Simulation summary

- a-GaZnO (Ga:Zn = 2:1), O atom (bonded to 2 Ga and 1 Zn; 2.58 Å from the defect) at an O vacancy with one H 2.6 Å away (charge -1; as H on metal; the missing O was bonded to 3 Ga; the metals nearest to the vacant site are Ga at 1.4 Å, Ga at 1.6 Å, Ga at 2.2 Å, Ga at 3.4 Å and Zn at 3.4 Å): HSE06 on r²SCAN geometries (remark: such values missed their lab check; a learned potential made the glass; metals trap two of the electrons) ¹⁷O C_Q 6.03 MHz
- the reaction SiH3N(CH3)2* → SiH2N(CH3)2* + H* on Si-terminated NiSi2(111) precovered with 5.2 CH2CHCH2 per nm², 1.15 nm² cell: rev-vdW-DF2 (remark: this method missed its lab check on clean surfaces' barriers; the surface itself rearranges; the layer has a lower arrangement that the search missed; the search may have missed a lower arrangement of the layer; the barrier may be too low, as DFT didn't follow the whole path) transition-state energy relative to the adsorbed reactant 1.99 eV
- homogeneous gas reaction MoO₂Br₂ + HF → MoO(OH)Br₂F (addition route): PW6B95-D3(BJ)//ωB97X-D3(BJ) (remark: not checked against measurements) enthalpy of reaction at 298 K -8.3 kJ/mol
- α-Al2O3 (R-3c), Ge on Al's site next to N on O's site, charge +1, spin 1/2, about C1 symmetry: DD-PBE0 on HSE06 geometries net unpaired spin on all aluminum atoms combined 0.02 electrons, net unpaired spin on all germanium atoms combined 0.00 electrons, net unpaired spin on all nitrogen atoms combined 0.83 electrons, net unpaired spin on all oxygen atoms combined 0.15 electrons